Simulation summary

[PBEsol] body-centered cubic niobium metal: density of states within about 0.2 eV of the Fermi level = 1.466 states/eV per atom, mean Fermi velocity = 5.782 10⁵ m/s
[PBEsol] monoclinic VReSi₄(100) surface in C2/m, 7.7 Å thick: density of states within about 0.2 eV of the Fermi level = 0.693 states/eV per atom
[PBEsol] orthorhombic Lu₂Al₂GeSi in Imm2: density of states within about 0.2 eV of the Fermi level = 0.193 states/eV per atom
[PBE] orthorhombic CuSn₄(110) surface in Ccce, 8.5 Å thick (remark: doubtful): density of states within about 0.2 eV of the Fermi level = 0.431 states/eV per atom
[LDA] FeI2 in P-3m1, sheet, 1 layer: density of states within about 0.2 eV of the Fermi level = 1.262 states/eV per atom, spin polarisation near the Fermi level = -97.78 %, largest spin moment on one atom = 3.247 μB
[PBEsol] tetragonal NaYBi(001) surface in I4/mmm, 8.3 Å thick: density of states within about 0.2 eV of the Fermi level = 0.598 states/eV per atom
[PBE] orthorhombic TaMo(010) surface in Cmmm, 9.3 Å thick: density of states within about 0.2 eV of the Fermi level = 0.807 states/eV per atom
[PBE] monoclinic RuCoAl₂(100) surface in P2₁, 9.3 Å thick: density of states within about 0.2 eV of the Fermi level = 1.229 states/eV per atom
[r²SCAN] tetragonal LaRhSi₃ in I4mm: density of states within about 0.2 eV of the Fermi level = 0.335 states/eV per atom
[r²SCAN] orthorhombic WMoGe₂Si₂(100) surface in Cmmm, 7.0 Å thick: density of states within about 0.2 eV of the Fermi level = 0.606 states/eV per atom
[PBEsol] tetragonal IrCoCdSi(110) surface in P4mm, 4.0 Å thick: density of states within about 0.2 eV of the Fermi level = 1.166 states/eV per atom, spin polarisation near the Fermi level = -45.17 %, largest spin moment on one atom = 1.331 μB
[PBEsol] cubic Li₂AgIn(110) surface in F4̄3m, 6.9 Å thick: density of states within about 0.2 eV of the Fermi level = 0.441 states/eV per atom
[LDA] trigonal HfSeTe in P3m1, sheet, 2-layer: density of states within about 0.2 eV of the Fermi level = 0.269 states/eV per atom
[LDA] rock-salt titanium monocarbide(001) surface in Fm3̄m, 4.3 Å thick: density of states within about 0.2 eV of the Fermi level = 0.220 states/eV per atom
[PBEsol] Ag (elemental silver), (111) film, approximately 9 Å thick, with Cu on the outermost Ag sites: density of states within about 0.2 eV of the Fermi level = 0.300 states/eV per atom
[PBE] hexagonal ordered WGe₀.₅Si₀.₅(112̄0) surface in P6̄m2, 9.4 Å thick: density of states within about 0.2 eV of the Fermi level = 0.547 states/eV per atom